We ran PBE0@PBE on CdZn2Se3 [P3m1] and found that its theoretical band-gap energy is 2.40 eV.
We ran r2SCAN+rVV10 on the neutral S self-interstitial (Sᵢ) in monoclinic ordered W₀.₇₅Mo₀.₂₅S₁.₂₅Te₀.₇₅ [Pm] (vs. pure elements, 24 atoms/cell) and found that its ΔEf is 1.14 eV.
When orthorhombic Ni2 P3 Ti4 [Amm2] is calculated with r2SCAN, the DOS near EF (about ±0.4 eV) is 0.538 states/eV per atom.
We ran PBEsol on a neutral Ca-on-Ir antisite in CaIr4Zn8 [I4/mmm] (26-atom cell, from the pure elements) and found that its ΔEf is 1.64 eV.
We ran optB86b-vdW on the tetragonal In1 Nb3 (110) surface [P4/mmm] (9.6 Å thin film) and found that its work function is 4.77 eV.
When a neutral vacancy on the Mg sublattice (VMg) in cubic As1 Mg1 Pt1 [F4̄3m] (vs. pure elements, 48 atoms/cell) is calculated with HSE06 (remark: doubtful: it includes the strain energy of another functional's geometry), the ΔEf is 1.39 eV.
When CaCuO2 [Cmmm] is calculated with r2SCAN, the unit-cell parameter a is 6.711 angstrom, the unit-cell edge length b is 9.234 angstrom, the c is 3.101 angstrom, the density is 4.688 g/cm^3, the average nearest-neighbour interatomic distance is 2.018 angstrom and the shortest nearest-neighbor distance is 1.863 angstrom.
We ran PBEsol on an I-on-Te substitution (ITe) (site 3 of 3) in orthorhombic Ge1 Sr2 Te4 [Ama2] (1 of 16 replaced) and found that its energy of substitution is -0.34 eV.
When orthorhombic Ca1 Ni3 Si9 Sr5 [Amm2] is calculated with PBEsol, the theoretical band-gap energy is 0.00 eV.
When a neutral vacancy on the Ir sublattice (VIr) in tetragonal Ir1 Pd1 Pt6 [P4/mmm] (cell size N_atoms = 32) is calculated with AM05, the DOS near EF (about ±0.4 eV) is 1.469 states/eV per atom.
When Gd2Co7-type La₂Ni₇ is calculated with MACE-MPA-0 (machine-learned potential), the E_form is -0.31 eV/atom. As measured, La2Ni7 (P63/mmc) has a formation enthalpy of -216 kJ/mol, or -0.249 eV/atom.
When orthorhombic B4 Fe7 Pd1 [Amm2] (distant pair) is calculated with r2SCAN, the DOS near EF (about ±0.4 eV) is 0.451 states/eV per atom, the electron spin polarization in an energy window around EF is -41.47 %, the net spin magnetic moment per cell is 33.06 μB, the maximum local spin moment is 2.663 μB and the pair interaction energy (negative = attractive) is -0.016 eV.
We ran r2SCAN on Cu substituting for Ni (next to 1 Ge and 11 Ni) in Ni8Ge [I4/mmm] (1 in 24) and found that its DOS near EF (about ±0.4 eV) is 1.027 states/eV per atom, its electron spin polarization in an energy window around EF is -57.80 %, its net spin magnetic moment per cell is 11.06 μB and its maximum local spin moment is 0.594 μB.
When Ti4RuAlN2 [P-6m2] is calculated with HSE06, the theoretical band-gap energy is 0.00 eV.
We ran AM05 on a neutral Ga-on-In antisite (GaIn) (site 2 of 2) in tetragonal ordered In₀.₃₇₅Ga₀.₃₇₅Al₀.₂₅P [P4̄] (vs. pure elements, 32 atoms/cell) (remark: doubtful: it includes the strain energy of another functional's geometry) and found that its ΔEf is -0.37 eV.
When a neutral Mn vacancy in HfMnPd6 [P4/mmm] (32-atom cell) is calculated with PBEsol+DMFT, the max. long-lived d moment (PM state) is 4.129 μB and the highest instantaneous on-site magnetic moment of the d electrons is 4.200 μB.
We ran r2SCAN+SOC on the tetragonal Cu1 Ga1 Hf4 (101) surface [P4/mcc] (8.1 Å thin film) (remark: doubtful: it includes the strain energy of another functional's geometry) and found that its γ_surf is 1.93 J/m2.
When Pb substituting for W (12-fold site) in W [Pm-3n] (1 in 32) is calculated with MACE-MPA-0 (machine-learned potential), the energy of substitution is 2.69 eV.
We ran PBEsol on a neutral Te-on-Ti antisite (TeTi) in a sheet of Ge1 Te3 Ti1 (cell size N_atoms = 30) and found that its work function is 4.42 eV.
We ran PBEsol on a vanadium-on-Si substitution in quartz (SiO₂) [P3₂21] (1 of 9 replaced) and found that its net spin magnetic moment per cell is 1 μB and its maximum local spin moment is 0.749 μB.
We ran HSE06 on the rhombohedral F6 Mg1 Pd1 (101̄0) surface [R3̄] (4.3 Å thin film) and found that its theoretical band-gap energy is 1.38 eV.
We ran HISS on FeRh2Al3 [P4/mmm] and found that its theoretical band-gap energy is 0.00 eV.
When orthorhombic Nb2 Ta2 W5 [Immm] is calculated with optB88-vdW (remark: doubtful: it includes the strain energy of another functional's geometry), the alloy formation enthalpy from the I4/mmm parent compounds Nb₄W₅ and Ta₄W₅ is -1.411 meV per atom.
When a (110) thin film of Au1 Cu1 In1 Y1 (≈10 Å thick, Au → Cd substitution at the outermost Au sites) is calculated with MGGAC, the work function is 4.24 eV.
When a Pt-on-Au substitution (PtAu) in orthorhombic Au1 La2 Mg4 Pd1 [Amm2] (1 of 4 replaced) is calculated with AM05 (remark: doubtful: it includes the strain energy of another functional's geometry), the energy of substitution is -0.70 eV.
We ran HSE06+D3(BJ) on a two-dimensional crystal of monoclinic Hf1 Se2 Ta1 Te2 [P2/m] (1 ML) and found that its theoretical band-gap energy is 0.00 eV.
When the rhombohedral Ag2 Al2 Cu1 (101̄1) surface [R3̄m] (9.9 Å thin film) is calculated with HSE06 (remark: doubtful: it includes the strain energy of another functional's geometry), the γ_surf is 0.99 J/m2.
We ran r2SCAN+rVV10+SOC on a Te-on-As substitution (TeAs) (site 1 of 3) in monoclinic As5 Ga4 In2 Sb1 [C2] (1 of 10 replaced) and found that its theoretical HOMO-LUMO energy gap ΔEHL is 0.000 eV.
When a two-dimensional crystal of monoclinic In1 Sb1 Se1 [Pm] (2L) is calculated with HISS (remark: doubtful), the electron affinity χ is 3.54 eV.
We ran r2SCAN on the trigonal Al1 Ca1 H1 Si1 (112̄0) surface [P3m1] (4.1 Å thin film) and found that its γ_surf is 1.00 J/m2.
We ran LDA on rhombohedral Cu1 Ga1 Y4 Zn2 [R3̄m] and found that its DOS near EF (about ±0.2 eV) is 1.005 states/eV per atom.
When monoclinic Au1 Sb1 Sr1 Te3 [P2₁/m] is calculated with HSE06, the theoretical band-gap energy is 0.74 eV.